Computed values

We ran r²SCAN shifted to the HSE06 gap on ordered Hg0.5Zn0.5S (P3m1) and found that its long-wavelength refractive index is 2.53, its high-frequency dielectric constant is 6.40, its RI at 589 nm is 2.72, its Δn (long-wavelength limit) is 0.101, its optical anisotropy Δn (589 nm) is 0.319 and its direct optical absorption onset E_onset at 1 μm⁻¹ is 1.46 eV.
When Be2 H8 Li1 Y1 (P-3m1) is calculated with r²SCAN shifted to the HSE06 gap, the long-wavelength refractive index is 1.90, the high-frequency dielectric constant is 3.62, the RI at 589 nm is 1.96, the Δn (long-wavelength limit) is 0.075, the optical anisotropy Δn (589 nm) is 0.101 and the Abbe number (νd) is 20.
We ran r²SCAN+rVV10 shifted to the HSE06 gap on Ca2 Li1 Pu1 Te4 (P2/m) and found that its long-wavelength refractive index is 2.60, its high-frequency dielectric constant is 6.76, its RI at 589 nm is 2.83, its Δn (long-wavelength limit) is 0.113, its optical anisotropy Δn (589 nm) is 0.156 and its direct optical absorption onset E_onset at 1 μm⁻¹ is 1.65 eV.
When Ce2 Li3 Sc1 Se6 (C2/m) is calculated with r²SCAN shifted to the HSE06 gap, the long-wavelength refractive index is 2.27, the high-frequency dielectric constant is 5.14, the RI at 589 nm is 2.35, the Δn (long-wavelength limit) is 0.101, the optical anisotropy Δn (589 nm) is 0.119 and the direct optical absorption onset E_onset at 1 μm⁻¹ is 3.00 eV.
When Mn3Sn(PO4)6 (P1) is calculated with r²SCAN+U shifted to the HSE06 gap, the long-wavelength refractive index is 2.85, the high-frequency dielectric constant is 8.13, the RI at 589 nm is 2.13, the Δn (long-wavelength limit) is 0.593, the optical anisotropy Δn (589 nm) is 1.048 and the direct optical absorption onset E_onset at 1 μm⁻¹ is 0.79 eV.
We ran r²SCAN+rVV10 shifted to the HSE06 gap on Ag1 La1 Sn2 Te4 (P2/m) and found that its long-wavelength refractive index is 3.99, its high-frequency dielectric constant is 16.0, its RI at 589 nm is 5.24, its Δn (long-wavelength limit) is 0.136, its optical anisotropy Δn (589 nm) is 0.554 and its direct optical absorption onset E_onset at 1 μm⁻¹ is 1.29 eV.
When As1 F1 Mg1 Sr1 (P4/nmm) is calculated with r²SCAN shifted to the HSE06 gap, the long-wavelength refractive index is 2.44, the high-frequency dielectric constant is 5.95, the RI at 589 nm is 2.65, the Δn (long-wavelength limit) is 0.109, the optical anisotropy Δn (589 nm) is 0.166 and the direct optical absorption onset E_onset at 1 μm⁻¹ is 2.93 eV.
We ran r²SCAN+U shifted to the HSE06 gap on As1 Fe1 O4 (P3121) and found that its long-wavelength refractive index is 1.76, its high-frequency dielectric constant is 3.11, its RI at 589 nm is 1.80, its Δn (long-wavelength limit) is 0.034, its optical anisotropy Δn (589 nm) is 0.039 and its Abbe number (νd) is 26.
We ran r²SCAN+rVV10 shifted to the HSE06 gap on Ba1 Be2 F8 Tl2 (R-3m) and found that its long-wavelength refractive index is 1.68, its high-frequency dielectric constant is 2.84, its RI at 589 nm is 1.71, its Δn (long-wavelength limit) is 0.022, its optical anisotropy Δn (589 nm) is 0.027 and its Abbe number (νd) is 39.
We ran r²SCAN+U shifted to the HSE06 gap on β-CoSO4 and found that its long-wavelength refractive index is 1.71, its high-frequency dielectric constant is 2.92, its RI at 589 nm is 1.73, its Δn (long-wavelength limit) is 0.013, its optical anisotropy Δn (589 nm) is 0.013 and its Abbe number (νd) is 57.
When ZrIrBi (F-43m) is calculated with r²SCAN shifted to the HSE06 gap + SOC, the long-wavelength refractive index is 4.08, the high-frequency dielectric constant is 16.7, the RI at 589 nm is 4.82, the direct optical absorption onset E_onset at 1 μm⁻¹ is 0.87 eV, the calculated onset–gap separation (E_onset − E_gap) is 0.09 eV and the direct optical absorption onset E_onset at 10 μm⁻¹ is 2.02 eV.
We ran r²SCAN+rVV10 shifted to the HSE06 gap on ZnIr2Te4 (Fd-3m) and found that its long-wavelength refractive index is 3.65, its high-frequency dielectric constant is 13.3, its RI at 589 nm is 4.47, its direct optical absorption onset E_onset at 1 μm⁻¹ is 1.43 eV, its calculated onset–gap separation (E_onset − E_gap) is 0.39 eV and its direct optical absorption onset E_onset at 10 μm⁻¹ is 1.91 eV.
When Po1 S2 Y2 (P-3m1) is calculated with r²SCAN+rVV10 shifted to the HSE06 gap, the long-wavelength refractive index is 2.72, the high-frequency dielectric constant is 7.42, the RI at 589 nm is 2.99, the Δn (long-wavelength limit) is 0.008, the optical anisotropy Δn (589 nm) is 0.040 and the direct optical absorption onset E_onset at 1 μm⁻¹ is 2.82 eV.
We ran r²SCAN+U shifted to the HSE06 gap on Na4Fe2O5 (P21/c) and found that its long-wavelength refractive index is 1.79, its high-frequency dielectric constant is 3.20, its RI at 589 nm is 1.84, its Δn (long-wavelength limit) is 0.055, its optical anisotropy Δn (589 nm) is 0.064 and its Abbe number (νd) is 19.
When At2 Ge1 (R-3m) is calculated with r²SCAN+rVV10 shifted to the HSE06 gap, the long-wavelength refractive index is 3.10, the high-frequency dielectric constant is 9.60, the RI at 589 nm is 3.72, the Δn (long-wavelength limit) is 0.122, the optical anisotropy Δn (589 nm) is 0.289 and the direct optical absorption onset E_onset at 1 μm⁻¹ is 2.07 eV.
When Br5 Cl1 Os1 Rb2 (I4mm) is calculated with r²SCAN+rVV10 shifted to the HSE06 gap, the long-wavelength refractive index is 2.03, the high-frequency dielectric constant is 4.12, the RI at 589 nm is 2.21, the Δn (long-wavelength limit) is 0.067, the optical anisotropy Δn (589 nm) is 0.167 and the direct optical absorption onset E_onset at 1 μm⁻¹ is 2.63 eV.
We ran r²SCAN+rVV10 shifted to the HSE06 gap on C16H12MnN8 (C2/c) and found that its long-wavelength refractive index is 1.71, its high-frequency dielectric constant is 2.93, its RI at 589 nm is 1.74, its Δn (long-wavelength limit) is 0.205, its optical anisotropy Δn (589 nm) is 0.221 and its Abbe number (νd) is 32.
We ran r²SCAN+rVV10 shifted to the HSE06 gap on H4 O12 S3 Sr1 (P-1) and found that its long-wavelength refractive index is 1.56, its high-frequency dielectric constant is 2.42, its RI at 589 nm is 1.57, its Δn (long-wavelength limit) is 0.048, its optical anisotropy Δn (589 nm) is 0.049 and its Abbe number (νd) is 88.
We ran r²SCAN+U shifted to the HSE06 gap on Co1 Nb3 O24 P6 (P1) and found that its long-wavelength refractive index is 1.80, its high-frequency dielectric constant is 3.24, its RI at 589 nm is 1.85, its Δn (long-wavelength limit) is 0.034, its optical anisotropy Δn (589 nm) is 0.044 and its Abbe number (νd) is 19.
When Lu2 Se4 Zn1 (Fd-3m) is calculated with r²SCAN+rVV10 shifted to the HSE06 gap, the long-wavelength refractive index is 2.59, the high-frequency dielectric constant is 6.72, the RI at 589 nm is 2.76, the direct optical absorption onset E_onset at 1 μm⁻¹ is 2.68 eV, the calculated onset–gap separation (E_onset − E_gap) is 1.59 eV and the direct optical absorption onset E_onset at 10 μm⁻¹ is 3.34 eV.
We ran r²SCAN shifted to the HSE06 gap on Ce5 O13 Y2 (R3m) and found that its long-wavelength refractive index is 2.28, its high-frequency dielectric constant is 5.19, its RI at 589 nm is 2.40, its Δn (long-wavelength limit) is 0.016, its optical anisotropy Δn (589 nm) is 0.012 and its Abbe number (νd) is 13.
When I6 Mn1 Rb2 Sn1 (R-3) is calculated with r²SCAN+U+rVV10 shifted to the HSE06 gap, the long-wavelength refractive index is 2.23, the high-frequency dielectric constant is 4.95, the RI at 589 nm is 2.44, the Δn (long-wavelength limit) is 0.041, the optical anisotropy Δn (589 nm) is 0.050 and the direct optical absorption onset E_onset at 1 μm⁻¹ is 2.67 eV.
We ran r²SCAN+rVV10 shifted to the HSE06 gap on KNaPb2Cl6 (R3) and found that its long-wavelength refractive index is 1.86, its high-frequency dielectric constant is 3.48, its RI at 589 nm is 1.92, its Δn (long-wavelength limit) is 0.016, its optical anisotropy Δn (589 nm) is 0.017 and its Abbe number (νd) is 20.
We ran r²SCAN+U+rVV10 shifted to the HSE06 gap on Cl4 Mn1 Na2 (Cmmm) and found that its long-wavelength refractive index is 1.65, its high-frequency dielectric constant is 2.73, its RI at 589 nm is 1.67, its Δn (long-wavelength limit) is 0.021, its optical anisotropy Δn (589 nm) is 0.023 and its Abbe number (νd) is 45.